First-principles data

BaCaNH (space group P6$_{3}$mc) by HSE06 → electron effective mass 2.45 m_0